Simulation summary

- monoclinic Ba(O2)2 (C2/c), (010) facet: r2SCAN+rVV10 work function 4.68 eV
- orthorhombic ordered Cs1.5Na0.5S (Ibam): phonons at Γ and the response to a field (r2SCAN+rVV10) static permittivity, as AMSET was given it 8.6, polar phonon's effective energy 23 meV
- BaPt2Sb2 (C2/m): r2SCAN+rVV10 width of the hyperbolic range of photon energy 0.00 eV, chroma C* 8, lightness L* 72.3, redness a* 3, yellowness b* 8, least plasma energy over polarisations 2.49 eV
- orthorhombic Ti3Sn7O20 (Cmmm): r2SCANh net magnetic moment 0.00 μB per atom
- monoclinic TaSb3O8 (Pc): r2SCAN+rVV10 formation energy -2.02 eV per atom
- Na3LaO3 (Pm-3m): DFT-HSE06 theoretical band gap 2.32 eV
- orthorhombic In5Se5Br (Pmn21): Boltzmann equation in r2SCAN share of the lattice thermal conductivity that is tunnelling between modes at 300 K by the Boltzmann equation in r2SCAN 43.00 %, ratio of the best direction's lattice thermal conductivity to the worst's at 300 K by the Boltzmann equation in r2SCAN 2.13, lattice thermal conductivity in its worst direction at 300 K by the Boltzmann equation in r2SCAN 0.30 W/(m K), mean width of the phonons, as a share of their frequency, at 300 K by the Boltzmann equation in r2SCAN 7.40 %, mean lattice thermal conductivity at 300 K by the Boltzmann equation in r2SCAN 0.43 W/(m K), mean lattice thermal conductivity in r2SCAN at 300 K in grains of 20 nm 0.35 W/(m K)
- hexagonal Hf2Te (P63/mmc), (0001) facet: r2SCAN+rVV10 surface energy 1.31 J/m²
- KLi2P (Pmmn): DFT-r2SCAN lattice thermal conductivity in its best direction at 300 K by the Boltzmann equation in r2SCAN 4.75 W/(m K)
- orthorhombic V5AlC2 (Immm): DFT-r2SCAN volume 11.4 Å³ per atom
- orthorhombic LaPS (Pnma): DFT-r2SCAN lattice thermal conductivity along a at 300 K by the Boltzmann equation in r2SCAN 5.04 W/(m K), lattice thermal conductivity along b at 300 K by the Boltzmann equation in r2SCAN 7.42 W/(m K), lattice thermal conductivity along c at 300 K by the Boltzmann equation in r2SCAN 2.93 W/(m K), free path beyond which half of the heat is carried at 300 K by the Boltzmann equation in r2SCAN 36.6 nm, mean lattice thermal conductivity with one isotope of each element at 300 K by the Boltzmann equation in r2SCAN 5.15 W/(m K), share of the heat-carrying phonons' scattering that is by four-phonon collisions at 300 K by the Boltzmann equation in r2SCAN 3.9 %
- monoclinic Gd5Ru2O12 (C2/m): DFT-HSE06 theoretical least direct gap 2.11 eV, theoretical band gap with spin-orbit coupling 2.09 eV